Computed values

According to r2SCAN, Cs3Rb5S4 (Pm) (remark: without LO-TO splitting) has a top optical phonon of 187 cm-1.

According to PBEsol, Al5As2P3 (R3m) (-0.75% biaxial strain in the (0001) plane) (remark: without LO-TO splitting) has a top optical phonon of 456 cm-1.